Formula; Symmetry; Case; Theory; Remark; Result
SnAs; R3m, #160; two-dimensional crystal, 1L; HSE06+D3(BJ); doubtful: it includes the strain energy of another functional's geometry; energy of formation 0.10 eV/atom
BaCdOS; P63mc, #186; -; SevenNet-0+D3(BJ) (machine-learned potential); -; volume 24.2 Å³/atom
MgBiS2Br; C2/m; -; rMS-RPBEl; -; hole mass (harmonic mean over directions) 1.596 m_e
AlB2-type ScB2; P6/mmm, #191; point defect Cl_{B}, 1-in-16 replacement; mBEEF; -; density of states within about 0.4 eV of the Fermi level 0.238 states/eV per atom